Within r2SCAN+rVV10, ZrSnSe4 in Imm2 is found to have an energy above hull (E_hull) of 58 meV atom⁻¹, an E_coh per atom of 4.32 eV atom⁻¹, a mass density of 5.49 g/cc and a formation energy E_f calculated with spin–orbit coupling (SOC) of -0.945 eV atom⁻¹.
Pd8AlGe2 in C2/m was studied in DFT-r2SCAN, where its volume-normalized absorption cross section of a small nanosphere in water (400–700 nm) equals 19 μm²/μm³ and its volume-normalized absorption cross section of a small nanosphere in water (700–1350 nm) equals 5.9 μm²/μm³.
Within DFT-r2SCAN, YNi4Cu8 in I4/mmm is found to have an average net Bader charge per Y atom of 1.79 e, an average net Bader charge per Ni atom of -0.26 e and an average net Bader charge per Cu atom of -0.09 e.
Within r2SCAN+U, Fe5Nb(PO4)6 in P1 is found to have a μ_0M_s of 0.13 T.
Within DFT-r2SCAN, ScZr2InC in P4/mmm is found to have a product of resistivity and electron mean free path along the least favourable axis of 18.5 ×10⁻¹⁶ Ω m².
Sr2ScPd4Ge3 in P-4m2 was studied in DFT-r2SCAN, where its plasma frequency ω_p equals 3.53 eV, its √⟨v_F²⟩ equals 4.67 ×10⁵ m/s, its λ × ρ_0 equals 19.0 ×10⁻¹⁶ Ω m², its plasma frequency along the direction where it is lowest equals 2.28 eV, its ω_p,max equals 4.02 eV and its ρ × λ (best axis) equals 14.7 ×10⁻¹⁶ Ω m².
Within r2SCAN+rVV10, SrBiAuSe3 in P21/m is found to have an average imaginary part of the interband relative permittivity (800–2500 nm) of 5.6.
Within DFT-r2SCAN, SrAg6In6 in Immm is found to have a Re ε_r at 633 nm wavelength of -20 and an imaginary part of the dielectric function at 633 nm of 23.